monoclinic Mg2CdZn3S6 (Cm), Br_S (next to 2 Cd and 2 Zn), 1 out of 12 / DD-RSH-CAM (remark: doubtful: a hybrid seldom loses a moment, so this one has probably kept a false state from its start) / calculated largest gap near E_F 3.054 eV / calculated HOMO-LUMO energy gap ΔE_HL 0.000 eV / total spin moment m_s of the cell 0.000 Bohr magnetons / largest local magnetic moment (spin contribution) 0.000 Bohr magnetons